DFT results

compound, system, method, remark, result
amorphous indium-zinc oxide (5:1 In:Zn), "In atom (bonded to 6 O at 2.11 to 2.19 Å), sample 5, generated by quenching, no defect introduced", HSE06 on r2SCAN geometries, "such values missed their lab check, which had only other elements; a learned potential made the glass", ¹¹⁵In quadrupolar coupling constant C_Q 105 MHz
amorphous In-Ga oxide (In:Ga = 3:1), "In atom (bonded to 6 O; 3.49 Å from the defect) at an O vacancy (charge 0; the missing O was bonded to 2 In and 1 Ga; nearest metals In at 1.9 Å, In at 2.1 Å, Ga at 2.1 Å, In at 3.4 Å and In at 3.5 Å)", HSE06 on r2SCAN geometries, "such values missed their lab check, which had only other elements; a learned potential made the glass; it may ionize in a larger cell; the sign means little, as η is near 1", ¹¹⁵In quadrupolar coupling constant C_Q 181 MHz
amorphous indium-gallium oxide (1:2 In:Ga), "In atom (bonded to 6 O; 3.26 Å from the defect) at interstitial H (charge -1; as a hydroxyl; nearest metals Ga at 2.5 Å, Ga at 2.6 Å, In at 2.7 Å, In at 3.2 Å and Ga at 3.2 Å)", LAK on r2SCAN geometries, "such values missed their lab check, which had only other elements; a learned potential made the glass; metals trap two of the electrons, and in HSE06 such forms are almost never as stable as charge +1", ¹¹⁵In quadrupolar coupling constant C_Q -101 MHz
amorphous In-Ga-Zn-O (In:Ga:Zn = 3:2:1), "In atom (bonded to 5 O at 2.07 to 2.30 Å) (the highest in coupling of 3 such), sample 3, generated by quenching, no defect introduced", HSE06 on r2SCAN geometries, "such values missed their lab check, which had only other elements; a learned potential made the glass", ¹¹⁵In quadrupolar coupling constant C_Q 260 MHz
amorphous form of In₂O₃, "In atom (bonded to 6 O at 2.15 to 2.30 Å), sample 5, generated by quenching, no defect introduced", HSE06 on r2SCAN geometries, "such values missed their lab check, which had only other elements; a learned potential made the glass", ¹¹⁵In quadrupolar coupling constant C_Q -94 MHz
amorphous indium-zinc oxide (2:1 In:Zn), "In atom (bonded to 5 O at 2.06 to 2.24 Å), sample 3, generated by quenching, no defect introduced", HSE06 on r2SCAN geometries, "such values missed their lab check, which had only other elements; a learned potential made the glass; the sign means little, as η is near 1", ¹¹⁵In quadrupolar coupling constant C_Q 101 MHz
amorphous indium-gallium oxide (1:1 In:Ga), "In atom (bonded to 5 O; 3.96 Å from the defect) at interstitial H (charge -1; as H on metal; nearest metals In at 1.8 Å, Ga at 2.9 Å, Ga at 3.0 Å, Ga at 3.2 Å and Ga at 3.3 Å)", r2SCAN, "such values missed their lab check, which had only other elements; a learned potential made the glass; usually not the lowest form at this charge", ¹¹⁵In quadrupolar coupling constant C_Q 304 MHz; asymmetry parameter of the nuclear quadrupole interaction 0.74
amorphous In-Ga-Zn-O (In:Ga:Zn = 5:1:6), "In atom (neighbours O at 1.99, 2.09, 2.12 and 2.49 Å; H at 1.77 Å; nearest metal Zn at 2.94 Å; 1.77 Å from the defect) at an O vacancy holding one H (charge +1; as H on metal; the missing O was bonded to 2 In and 2 Zn; nearest metals In at 1.8 Å, In at 2.1 Å, Zn at 2.4 Å, Zn at 2.7 Å and Zn at 2.9 Å)", HSE06 on r2SCAN geometries, "such values missed their lab check, which had only other elements; a learned potential made the glass; includes a lasting rearrangement of the glass; the sign means little, as η is near 1", ¹¹⁵In quadrupolar coupling constant C_Q -344 MHz; asymmetry parameter of the nuclear quadrupole interaction 0.90
amorphous In-Ga-Zn-O (In:Ga:Zn = 10:1:1), "In atom (bonded to 5 O; 3.43 Å from the defect) at an O vacancy (charge +2; the missing O was bonded to 2 In and 1 Zn; nearest metals Zn at 1.7 Å, In at 2.5 Å, In at 2.6 Å, In at 3.4 Å and In at 3.5 Å)", r2SCAN, "such values missed their lab check, which had only other elements; a learned potential made the glass", ¹¹⁵In quadrupolar coupling constant C_Q 208 MHz; asymmetry parameter of the nuclear quadrupole interaction 0.20
amorphous In-Ga-Zn-O (In:Ga:Zn = 2:1:3), "In atom (with a share of the trapped electrons; neighbours O at 2.06, 2.09, 2.14 and 2.24 Å; nearest metal Zn at 3.13 Å; 2.09 Å from the defect) at an O vacancy (charge 0; the missing O was bonded to 3 In and 1 Zn; nearest metals Zn at 1.9 Å, In at 1.9 Å, In at 2.1 Å, In at 2.3 Å and Ga at 3.3 Å)", LAK on r2SCAN geometries, "such values missed their lab check, which had only other elements; a learned potential made the glass; the sign means little, as η is near 1", ¹¹⁵In quadrupolar coupling constant C_Q 152 MHz; asymmetry parameter of the nuclear quadrupole interaction 0.90
amorphous In-Ga-Zn-O (In:Ga:Zn = 4:1:1), "In atom (bonded to 5 O; 3.14 Å from the defect) at an O vacancy (charge 0; the missing O was bonded to 3 In; nearest metals In at 1.7 Å, In at 2.1 Å, In at 2.5 Å, In at 3.1 Å and In at 3.1 Å)", HSE06 on r2SCAN geometries, "such values missed their lab check, which had only other elements; a learned potential made the glass; it may ionize in a larger cell", ¹¹⁵In quadrupolar coupling constant C_Q -297 MHz
amorphous In-Ga oxide (In:Ga = 2:1), "In atom (bonded to 6 O; 3.81 Å from the defect) at an O vacancy holding two H (charge 0; as two H on metals; the missing O was bonded to 2 In and 2 Ga; nearest metals In at 1.9 Å, Ga at 2.1 Å, In at 2.1 Å, Ga at 2.9 Å and Ga at 3.4 Å)", HSE06 on r2SCAN geometries, "such values missed their lab check, which had only other elements; a learned potential made the glass; includes a lasting rearrangement of the glass", ¹¹⁵In quadrupolar coupling constant C_Q 131 MHz
amorphous In-Ga-Zn-O (In:Ga:Zn = 2:3:1), "In atom (bonded to 6 O; 2.62 Å from the defect) at interstitial H (charge +1; as a hydroxyl; nearest metals Ga at 2.3 Å, Ga at 2.6 Å, In at 2.6 Å, In at 3.0 Å and Ga at 3.0 Å)", HSE06 on r2SCAN geometries, "such values missed their lab check, which had only other elements; a learned potential made the glass", ¹¹⁵In quadrupolar coupling constant C_Q -351 MHz
amorphous In-Ga-Zn-O (In:Ga:Zn = 2:1:2), "In atom (bonded to 5 O; 3.19 Å from the defect) at an O vacancy (charge +2; the missing O was bonded to 2 In, 1 Ga and 1 Zn; nearest metals Ga at 2.1 Å, Zn at 2.4 Å, In at 2.4 Å, In at 2.7 Å and Ga at 3.0 Å)", r2SCAN, "such values missed their lab check, which had only other elements; a learned potential made the glass; includes a lasting rearrangement of the glass; the sign means little, as η is near 1", ¹¹⁵In quadrupolar coupling constant C_Q 178 MHz; asymmetry parameter of the nuclear quadrupole interaction 0.91